Compound, System, Theory, Remark, Result
"anatase TiO2 (101) (bulk I41/amd, free-standing slab, 6 cation layers)", "2×1 cell, bare, 1 Sr_Ti + 1 V_O per 39 Å² cell, dopants in the second cation layer", r2SCAN on r2SCAN+rVV10 geometries, not checked against measurements, solution energy (taking up rock-salt SrO and giving off rutile TiO2) 0.751 eV per Sr; vacuum-level offset of the doped film minus that of the undoped film (dopant-side face relative to the opposite face) 0.29 eV
"cubic MgO (100) slab model (rock salt, Fm-3m, 7 cation layers, no substrate)", "p(3×3), clean surfaces, 1 Sr on Mg sites per 79 Å², dopants in the top cation layer", PBEsol on r2SCAN+rVV10 geometries, not checked against measurements, solution energy (taking up rock-salt SrO and giving off rock-salt MgO) 0.187 eV per Sr; vacuum-level offset of the doped film minus that of the undoped film (dopant-side face relative to the opposite face) -0.99 eV
M-phase (P21/c) Hf0.5Zr0.5O2 (111) film with 6 layers of metal ions and vacuum on both sides, "Hf/Zr alternate-plane ordering, clean, 1 Sr-for-Hf substitution and 1 V_O per 49 Å² surface unit cell, dopants in the surface cation plane", LDA on r2SCAN+rVV10 geometries, not checked against measurements, solution energy relative to rock-salt SrO and monoclinic HfO2 -0.602 eV per Sr; vacuum-level offset of the doped film minus that of the undoped film (dopant-side face relative to the opposite face) -0.43 eV
a free-standing (111) film of 6 cation layers cut from polar orthorhombic (Pca21) ZrO2, "polar axis c, with 1 × (OH⁻ added on the positive face and H⁺ added on the negative face), doped with 1 Sr for Zr and 1 O vacancy per 46 Å² cell, dopants in the outermost cation layer at the polarization's positive face", r2SCAN on r2SCAN+rVV10 geometries, not checked against measurements; includes a lasting rearrangement of the host, solution energy relative to rock-salt SrO and monoclinic ZrO2 -1.733 eV per Sr